Calculated properties

crystal & symmetry & system & method & remark & result \\
\hline
clean MgO(100) surface & - & surface Mg atom (bonded to 4 O, and to O of the adsorbate; level with the adsorbate-free surface's top heavy atom; one of 3 alike) beside intact adsorbed Mo(CO)6, adsorbed at an areal density of 0.71/nm² & r2SCAN on r2SCAN+rVV10 geometries & a bond of the surface opens & Bader charge on Mg in the ground state 1.67 e; Bader charge on core-ionised Mg, counting the hole's positive charge 2.26 e; full span of initial-state Mg 2p3/2 XPS shifts within the set of like atoms (highest − lowest) 0.16 eV \\
IrSi & Pnma & one excess Mg atom, occupying an Ir site after displacing its Ir atom & r2SCAN & - & Bader charge on Mg 1.64 e; Mg magnetic moment 0 μ_B; V$_{rel}$ 23.1 Å^3; closest Mg-Ir contact 2.60 Å; closest Mg-Si contact 2.61 Å \\